DFT results

crystal	space group	system	theory	remark	result
Pt2Ag	-	(11-20) film, about 12 Å thick ({110} on the underlying cubic axes), with Li for the outermost Ag	r2SCAN	-	DOS within ~0.2 eV of E$_{F}$ 1.062 states/eV per atom
ditungsten carbide	-	slab cut parallel to the (11$\bar{2}$0) plane, about 10 Å thick, with V for the outermost W	PBEsol	-	DOS within ~0.2 eV of E$_{F}$ 0.659 states/eV per atom; near-E$_{F}$ spin polarization 10.14 %; largest atomic spin magnetic moment 0.704 μB
ScHfAu$_{4}$ intermetallic	#123	-	r2SCAN	-	DOS within ~0.2 eV of E$_{F}$ 0.240 states/eV per atom
Ge$_{3}$Te$_{4}$	#166	nanosheet, 1 layer	LDA (VWN)	doubtful	DOS within ~0.2 eV of E$_{F}$ 0.616 states/eV per atom
hafnium titanium nitride (HfTiN$_{2}$)	#12	(100) facet, 9.3 Å film	LDA	-	DOS within ~0.2 eV of E$_{F}$ 0.399 states/eV per atom
Zr2TiSnTe8	P2/m	sheet, 2 layers	r2SCAN+D3(BJ)	-	DOS within ~0.2 eV of E$_{F}$ 0.261 states/eV per atom
YCuBi2	P4/nmm, #129	(101) face, 8.1 Å film	PBEsol	-	DOS within ~0.2 eV of E$_{F}$ 0.315 states/eV per atom
vanadium telluride (VTe$_{4}$)	#125	nanosheet, 2 layers	LDA	-	DOS within ~0.2 eV of E$_{F}$ 0.248 states/eV per atom; near-E$_{F}$ spin polarization 15.89 %; largest atomic spin magnetic moment 1.727 μB
Sc$_{4}$RhAu$_{2}$Ag intermetallic	#166	(10$\bar{1}$0) facet, 6.8 Å film	HISS	-	DOS within ~0.2 eV of E$_{F}$ 0.563 states/eV per atom
Sr$_{2}$AgGa intermetallic	#38	-	HISS	-	DOS within ~0.2 eV of E$_{F}$ 0.648 states/eV per atom; mean Fermi speed 5.020 10⁵ m/s
Ag$_{2}$Cu$_{5}$ intermetallic	#166	-	EV93	-	DOS within ~0.2 eV of E$_{F}$ 0.287 states/eV per atom
zirconium rhodium arsenide (ZrRhAs)	#189	(10$\bar{1}$0) facet, 11.5 Å film	PBEsol	doubtful: the cell's symmetry or starting geometry may have kept it from a lower structure	DOS within ~0.2 eV of E$_{F}$ 0.682 states/eV per atom
Pt$_{2}$NiCuAl$_{6}$ intermetallic	#8	(010) facet, 4.1 Å film	r2SCAN+rVV10	doubtful	DOS within ~0.2 eV of E$_{F}$ 0.446 states/eV per atom
Ni$_{4}$Au$_{3}$ intermetallic	#139	(100) facet, 5.5 Å film	r2SCAN	-	DOS within ~0.2 eV of E$_{F}$ 0.791 states/eV per atom; near-E$_{F}$ spin polarization -59.66 %; largest atomic spin magnetic moment 0.904 μB
Mg$_{2}$Zn$_{2}$Al intermetallic	-	slab cut parallel to the (100) plane, about 13 Å thick (on the ordered crystal's own axes)	HSE06	-	DOS within ~0.2 eV of E$_{F}$ 0.378 states/eV per atom
BaMg intermetallic	#123	(110) facet, 12.2 Å film	HSE12s	-	DOS within ~0.2 eV of E$_{F}$ 0.909 states/eV per atom
La$_{5}$RuSn$_{2}$ intermetallic	#55	(010) facet, 6.2 Å film	r2SCAN+D3(BJ)+SOC	-	DOS within ~0.2 eV of E$_{F}$ 0.885 states/eV per atom
Zr$_{3}$Sn intermetallic	#221	(111) facet, 12.7 Å film	v2-sregTM	-	DOS within ~0.2 eV of E$_{F}$ 1.200 states/eV per atom
As$_{3}$Se$_{4}$	#166	nanosheet, 2 layers	HSE06+D3(BJ)	doubtful	DOS within ~0.2 eV of E$_{F}$ 0.346 states/eV per atom
titanium chromium nitride (TiCrN)	#129	(100) facet, 4.4 Å film	r2SCAN	doubtful	DOS within ~0.2 eV of E$_{F}$ 0.534 states/eV per atom; near-E$_{F}$ spin polarization 36.46 %; largest atomic spin magnetic moment 2.704 μB
hafnium zirconium tantalum sulfide (HfZrTaS$_{6}$)	#8	nanosheet, 1 layer	HSE06+D3(BJ)	-	DOS within ~0.2 eV of E$_{F}$ 0.216 states/eV per atom
titanium niobium carbide (Ti$_{2}$NbC)	#12	(110) facet, 10.3 Å film	PBEsol	-	DOS within ~0.2 eV of E$_{F}$ 0.946 states/eV per atom
Mg$_{4}$Au$_{3}$Cu intermetallic	#166	(11$\bar{2}$0) facet, 11.4 Å film	r2SCAN	-	DOS within ~0.2 eV of E$_{F}$ 0.318 states/eV per atom
PtPd$_{8}$Sn$_{2}$ intermetallic	-	slab cut parallel to the (001) plane, about 12 Å thick (on the ordered crystal's own axes)	AM05	-	DOS within ~0.2 eV of E$_{F}$ 0.607 states/eV per atom
ZrInSn intermetallic	#63	(001) facet, 10.4 Å film	PBEsol	doubtful	DOS within ~0.2 eV of E$_{F}$ 0.468 states/eV per atom
SrPd2P4	I4/mmm	(100) surface, 13.8 Å film	r2SCAN	-	DOS within ~0.2 eV of E$_{F}$ 0.089 states/eV per atom
Mg$_{3}$PtAu$_{2}$ intermetallic	#123	-	BEEF-vdW	-	DOS within ~0.2 eV of E$_{F}$ 0.319 states/eV per atom
Ti$_{6}$RhCu intermetallic	#139	(100) facet, 8.5 Å film	HISS	-	DOS within ~0.2 eV of E$_{F}$ 0.695 states/eV per atom
ScAl2Si2	P-3m1	-	SCAN+rVV10	-	DOS within ~0.2 eV of E$_{F}$ 0.341 states/eV per atom
Pd$_{2}$Te$_{2}$SeS	P3m1	-	rev-vdW-DF2	-	DOS within ~0.2 eV of E$_{F}$ 0.418 states/eV per atom
Ag$_{9}$Cu intermetallic	#47	-	HSE12s	-	DOS within ~0.2 eV of E$_{F}$ 0.233 states/eV per atom
zirconium titanium nitride (Zr$_{4}$TiN$_{5}$)	#87	(110) facet, 20.1 Å film	HSE06	-	DOS within ~0.2 eV of E$_{F}$ 0.343 states/eV per atom